Computed values

In2GaAlO6 (space group P-6m2), -1.6% uniaxial strain along [0001]
functional: SCAN
theoretical bandgap: 2.14 eV